Calculated properties

With r2SCAN meta-GGA, we obtain for ordered Mg0.2Zn0.8Pt3 [P4/mmm, no. 123] a position of the reflectivity dip of 630 nm and a R_min at the reflectivity dip of 62 %. Calculations on La5Ga3 [I4/mcm, no. 140] with r2SCAN meta-GGA yield an average partial charge on lanthanum by Bader partitioning of 0.99 e and an average partial charge on gallium by Bader partitioning of -1.64 e. With r2SCAN meta-GGA, we obtain for Ta2NiSi [Amm2, no. 38] a number of electrons in occupied 5d states per Ta atom of 4.1, an occupied Ta 5d band centre relative to EF of -2.45 eV, a number of electrons in occupied 3d states per Ni atom of 8.8, an occupied Ni 3d band centre relative to EF of -2.53 eV, a number of electrons in occupied 3p states per Si atom of 3.0 and an occupied Si 3p band centre relative to EF of -3.98 eV. Calculations on Ca2YbBN3 [P4/mmm, no. 123] with r2SCAN meta-GGA yield an electronic density of states N(EF) with SO coupling of 0.79 per eV per atom. With r2SCAN meta-GGA, we obtain for Cu2ZnIn [P4/mmm, no. 123] a colour parameter L* of 88, a color coordinate a* of 0.00, a CIELAB b* of -2 and a C* value in CIELAB color space of 2. Calculations on UCl3F [C2/m, no. 12] with r2SCAN+rVV10 yield a magnetic moment of 0.40 μB/atom. With r2SCAN meta-GGA, we obtain for Mg2B [R3m, no. 160] an interband imaginary permittivity ε″ at 3 eV of 4.0 and an interband imaginary permittivity ε″ at 5 eV of 1.1. Calculations on BeSnSb2 [I-42d, no. 122] with GW (G0W0@HSE06) yield a calculated energy gap of 0.81 eV. Calculations on Sr3Ag2Sn3 [Cmcm, no. 63] with r2SCAN meta-GGA yield an average Bader volume per Sr atom of 21.3 Å3, an average Bader volume per Ag atom of 28.2 Å3 and an average Bader volume per Sn atom of 37.8 Å3. Calculations on Cs3NdSm2Te6 [C2/m, no. 12] with r2SCAN+rVV10 shifted to the HSE06 gap yield a long-wavelength refractive index of 2.48, an optical dielectric constant of 6.15, a RI at 589 nm of 2.81, a long-wavelength birefringence of 0.129, a birefringence (λ = 589 nm) of 0.253 and an energy at which direct absorption first reaches 1 per micrometre of 2.63 eV. With r2SCAN meta-GGA, we obtain for the 193Ir Mössbauer spectrum of La2Mg4CoIr [Amm2] an isomer shift at Ir nuclei with respect to a metallic Ir absorber of 1.82 mm/s. Calculations on ZnNiAl4O8 [R3m] with r2SCAN+U yield a number of electrons in occupied 2p states per O atom of 5.2 and a centroid of the occupied O 2p PDOS (E_VBM = 0) of -3.54 eV. With r2SCAN meta-GGA, we obtain for FePd14Zn [Amm2, no. 38] a site-projected magnetic moment of Fe of 3.55 Bohr magnetons. Calculations on Na4Cr2O8·3H2O [Fdd2, no. 43] with HSE06 hybrid DFT yield a calculated energy gap of 4.50 eV. With r2SCAN meta-GGA, we obtain for PdGeF6 [R-3] a number of electrons in occupied 4d states per Pd atom of 8.2, a centroid of the occupied Pd 4d PDOS (E_VBM = 0) of -1.15 eV, a number of electrons in occupied 4s states per Ge atom of 0.5, a centroid of the occupied Ge 4s PDOS (E_VBM = 0) of -8.36 eV, a number of electrons in occupied 4p states per Ge atom of 0.7 and a centroid of the occupied Ge 4p PDOS (E_VBM = 0) of -5.54 eV. Calculations on HfCo4Rh [F-43m, no. 216] with r2SCAN meta-GGA yield an interband imaginary permittivity ε″ at 3 eV of 20 and an interband imaginary permittivity ε″ at 5 eV of 10.